Q: What does PBEsol + spin-orbit coupling give for MgPdSn [No. 216]?
A: The superconducting critical temperature Tc at μ* = 0.10 is 0.11 K and the superconducting critical temperature Tc at μ* = 0.16 is 0.00 K.